First-principles data

At the r²SCAN level, CoRu₄Si (P4/mmm) shows a net magnetization of 0.0 μB/atom.